First-principles data

[r2SCAN] La₂Pt₄Zn₃Sn (P4̄m2, #115): D(E_F) = 0.57 per eV per atom
[r2SCAN] Pa₂U₂Se₇ (Imm2, #44): D(E_F) = 0.23 per eV per atom
[r2SCAN] YMg₂Pd₃ (P4/mmm, #123): D(E_F) = 0.42 per eV per atom
[r2SCAN] HfAgGa₂ (P4/mmm, #123): D(E_F) = 0.30 per eV per atom
[r2SCAN] CaMg₅Sn₂ (Immm, #71): D(E_F) = 0.33 per eV per atom
[r2SCAN] Mg₄AuSn₃ (P4/mmm, #123): D(E_F) = 0.35 per eV per atom
[r2SCAN] Ni₄Cu₂Si₇ (C2/m, #12): D(E_F) = 0.16 per eV per atom
[r2SCAN] Sc₄Ru₂RhGa (R3̄m, #166): D(E_F) = 0.61 per eV per atom
[r2SCAN] BaLaMg₄Pt₂ (Amm2, #38): D(E_F) = 0.57 per eV per atom
[r2SCAN] Y4In3Ga (P4/mmm): D(E_F) = 0.47 per eV per atom
[r2SCAN] MoPt₁₂Zn₃ (P4/mmm, #123): D(E_F) = 0.81 per eV per atom
[r2SCAN] Co₃MnN₄ (I4̄2m, #121): D(E_F) = 0.31 per eV per atom
[r2SCAN] Sc3WB7 (Cmcm): D(E_F) = 0.11 per eV per atom
[r2SCAN] La₃Cu₂Ag (P3̄m1, #164): D(E_F) = 0.75 per eV per atom
[r2SCAN] CrV₃Se₆ (R3, #146): D(E_F) = 0.69 per eV per atom
[r2SCAN+rVV10] Y₈ZnTe₄S₃ (R3̄m, #166): D(E_F) = 0.55 per eV per atom
[r2SCAN] Ba2AgZn6Al (C2/m): D(E_F) = 0.44 per eV per atom
[r2SCAN] V6MnAl (Pm-3): D(E_F) = 0.49 per eV per atom
[r2SCAN] RhPd6Ag (C2/m): D(E_F) = 0.98 per eV per atom
[r2SCAN] Ba₂Ag₃In₄Ga (P4̄m2, #115): D(E_F) = 0.50 per eV per atom
[r2SCAN] BaIr₂Al₉ (P6/mmm, #191): D(E_F) = 0.13 per eV per atom
[r2SCAN] BaLaAu10 (Pmmm): D(E_F) = 0.46 per eV per atom
[r2SCAN] CaAu₂Al₄ (Pnma, #62): D(E_F) = 0.27 per eV per atom
[r2SCAN] ordered BaIn₁.₅Al₂.₅ (P4̄m2, #115): D(E_F) = 0.22 per eV per atom
[r2SCAN] Ca₃Zr₂NbN₆ (C2/m, #12): D(E_F) = 0.17 per eV per atom
[r2SCAN] CaZn₂AlSi (Imm2, #44): D(E_F) = 0.20 per eV per atom
[r2SCAN] BaIrInGe (P4/nmm, #129): D(E_F) = 0.26 per eV per atom
[r2SCAN] CeNi₄B (P6/mmm, #191): D(E_F) = 0.78 per eV per atom
[r2SCAN] CaMg₄Ga₂ (P4₂/mnm, #136): D(E_F) = 0.44 per eV per atom
[r2SCAN] TiRhAu (Imm2): D(E_F) = 0.45 per eV per atom
[r2SCAN] Pd₈AgGa₂ (C2/m, #12): D(E_F) = 0.43 per eV per atom
[r2SCAN] ordered V₃Ga₀.₂₅Al₀.₇₅ (Pmmm, #47): D(E_F) = 1.10 per eV per atom